Calculated properties

HSE06 (relaxed in HSE06) gives an interstitial O2 molecule in a-InGaZnO of composition In:Ga:Zn = 10:1:1 (at a site beside a void where it rests at charge 0 as a triplet O2 molecule, with O bonded to Zn at 2.49 Å, and O bonded to no metal) (remark: a learned potential made the glass; not checked against measurements, and a related check on crystals missed; one site in one model; includes a lasting rearrangement of the glass) an effective correlation energy U of -0.68 eV. r2SCAN predicts that an O atom (neighbours Ga at 1.82 Å (which has 4 O), In at 2.13 Å (5 O), In at 2.17 Å (6 O); 2.49 Å from the defect) at interstitial H (charge -1; as H on metal; nearest metals Ga at 1.7 Å, In at 1.9 Å, Zn at 2.2 Å, Ga at 3.0 Å and In at 3.4 Å) in amorphous In-Ga-Zn oxide (In:Ga:Zn = 3:1:2) (remark: such values missed their lab check; a learned potential made the glass; the structure isn't a minimum in HSE06; usually not the lowest form at this charge; the sign means little, as η is near 1) has a ¹⁷O QCC (C_Q) of -4.20 MHz and an EFG tensor asymmetry of 0.98. LAK on r2SCAN geometries gives an O atom (bonded to 1 In, 1 Ga and 1 Zn; 3.81 Å from the defect) at an O vacancy holding one H (charge -1; as H on metal; the missing O was bonded to 1 In and 3 Zn; nearest metals In at 1.4 Å, Zn at 2.2 Å, Zn at 2.4 Å, Zn at 3.0 Å and In at 3.2 Å) in amorphous InGaZnO4 (a-InGaZnO4) (remark: such values missed their lab check; a learned potential made the glass; metals trap two of the electrons, and in HSE06 such forms are almost never as stable as charge +1; includes a lasting rearrangement of the glass; the sign means little, as η is near 1) a ¹⁷O QCC (C_Q) of -3.87 MHz. PBEsol ΔSCF on r2SCAN+rVV10 geometries predicts that a surface Al atom (bonded to 6 Ni and 3 Al, and to O of the adsorbate; level with the adsorbate-free surface's top heavy atom; one of 2 alike) beside reacted acetic acid (split into C2H3O (on Al and Ni) and OH (on Al and Ni)) on bare NiAl(110) surface (coverage 1.08 per nm²) (remark: its lab check passed, but had no case like this; its calibration, in a metal, may not carry over; other products may be lower) has an Al 2p3/2 core-level binding energy relative to EF (calibrated against one experimental peak) of 72.85 eV. r2SCAN predicts that oxygen interstitial defect in a-In-Zn-O, In/Zn = 5/1 (at a site where it rests at charge 0 as a peroxide ion, with O bonded to In at 2.19 Å, In at 2.20 Å, In at 2.64 Å, and O bonded to In at 2.13 Å, In at 2.29 Å, Fermi level at the conduction band minimum, against ½O2) (remark: a learned potential made the glass; not checked against measurements, and a related check on crystals missed; one site in one model) has an energy of formation for charge state -2 of 0.44 eV. r2SCAN gives the coherent (111) twin boundary in rhodium [Fm-3m] (under 3% tensile strain along the plane's normal, counting the work against that constant stress) (remark: rough) a normal displacement across the fault (positive for expansion) of 0.01 Å. PBEsol predicts that Zr-alloyed SrTiO3 perovskite with 1 Zr on the Ti sublattice per 4 formula units ((001) film at +3% biaxial strain, space group P1, pseudocubic axes a ≤ b, single domain at 0 K and fixed strain) (remark: the same calculation in r2SCAN+rVV10 missed its lab check; a very soft mode makes the permittivity uncertain normal to the film; for one orientation of the dopants; the cell is polar, so this may be a frozen ferroelectric's response; omits the quantum motion that keeps real SrTiO3 non-polar) has an average static dielectric constant of 76.5, an out-of-plane static dielectric constant of 124, a static relative permittivity along the a axis of 51.4, a static εr along b of 54.3 and a static εr along c of 124. LDA on r2SCAN+rVV10 geometries predicts that a slab model of the orthorhombic Pca21 HfO2 (011) surface (free-standing, 8 cation layers) (polar axis c, with 1 × (Cl⁻ added on the positive face and H⁺ added on the negative face) per 37 Å² cell) (remark: not checked against measurements; rough, as the bare film leaves this phase) has a ΔE per surface charge pair added by HCl uptake, vs. the bare slab (negative if favorable) of -1.737 eV.